Simulation summary

Within r2SCAN, the (01-18) face of titanium niobium carbide (TiNbC2) (R-3m) (remark: on (01−18), O next to Ti, H to C and Ti) is found to have an energy barrier for H2O dissociation from the molecularly adsorbed state (r²SCAN) of 0.50 eV and a r2SCAN transition-state energy for H2O dissociation of -0.119 eV.
The (001) face of intermetallic Sr2Cu9Al (Cmmm) was studied in r2SCAN (remark: on the SrCu2 side of (001), O next to Cu and Sr, H to Cu), where its energy barrier for H2O dissociation from the molecularly adsorbed state (r²SCAN) equals 0.61 eV and its r2SCAN transition-state energy for H2O dissociation equals -0.08 eV.
Within r2SCAN, the (010) surface of GeTa3Te6 (Pnma) (remark: on (010), O next to Te, H to Ta and Te) is found to have an energy barrier for H2O dissociation from the molecularly adsorbed state (r²SCAN) of 2.78 eV, an activation barrier Ea for dissociative adsorption of H2O(g) calculated with the r2SCAN functional of 2.68 eV and a r2SCAN transition-state energy for H2O dissociation of 2.68 eV.
Within r2SCAN, the (001) face of YSc2AsTe3 (P21/m) (remark: on (001), O next to Sc, H to Te and Y) is found to have an energy barrier for H2O dissociation from the molecularly adsorbed state (r²SCAN) of 0.82 eV.
Within r2SCAN, the (110) face of intermetallic Fe8Ni (I4/mmm) (remark: on the Fe side of (110), next to Fe) is found to have an energy barrier for H2O dissociation from the molecularly adsorbed state (r²SCAN) of 0.45 eV, a r2SCAN energy of H2O fragments coadsorbed on neighboring sites of -2.07 eV and a r2SCAN transition-state energy for H2O dissociation of -0.044 eV.
Within r2SCAN, the (001) face of calcium lanthanum antimonide (CaLa2Sb2) (I4/mmm) (remark: on the La side of (001), next to La) is found to have an energy barrier for H2O dissociation from the molecularly adsorbed state (r²SCAN) of 0.56 eV, a r2SCAN transition-state energy for H2O dissociation of -0.151 eV and a r2SCAN energy of H2O fragments coadsorbed on neighboring sites of -2.86 eV.
Within r2SCAN, the (311) face of C15 HfW2 (remark: on (311), O next to Hf, H to Hf and W) is found to have an energy barrier for H2O dissociation from the molecularly adsorbed state (r²SCAN) of 0.25 eV, a r2SCAN energy of H2O fragments coadsorbed on neighboring sites of -2.67 eV and a r2SCAN transition-state energy for H2O dissociation of -0.874 eV.
Within r2SCAN, the (0001) face of lanthanum antimonide (La5Sb3) (P63/mcm) (remark: on the LaSb side of (0001), O next to La, H to La and Sb) is found to have an energy barrier for H2O dissociation from the molecularly adsorbed state (r²SCAN) of 0.17 eV and a r2SCAN transition-state energy for H2O dissociation of -0.643 eV.
Within r2SCAN, the (001) face of lithium zirconium germanide (LiZrGe) (P4/nmm) (remark: on (001), O next to Li, H to Ge, Li and Zr) is found to have an energy barrier for H2O dissociation from the molecularly adsorbed state (r²SCAN) of 0.30 eV and a r2SCAN transition-state energy for H2O dissociation of -0.664 eV.
Within r2SCAN, the (010) surface of LuGa2 (Cmmm) (remark: on (010), O next to Lu, H to Ga and Lu) is found to have an energy barrier for H2O dissociation from the molecularly adsorbed state (r²SCAN) of 0.67 eV, a r2SCAN energy of H2O fragments coadsorbed on neighboring sites of -1.36 eV and a r2SCAN transition-state energy for H2O dissociation of -0.25 eV.
The (11-20) surface of Ti2TaMo2 (R-3m) was studied in r2SCAN (remark: on (11−20), O next to Ti, H to Ta and Ti), where its energy barrier for H2O dissociation from the molecularly adsorbed state (r²SCAN) equals 0.07 eV and its r2SCAN transition-state energy for H2O dissociation equals -0.739 eV.
Within r2SCAN, the (01-11) face of titanium tantalum nitride (TiTaN) (P3m1) (remark: on the TaN side of (01−11), next to Ta) is found to have an energy barrier for H2O dissociation from the molecularly adsorbed state (r²SCAN) of 0.17 eV and a r2SCAN transition-state energy for H2O dissociation of -0.636 eV.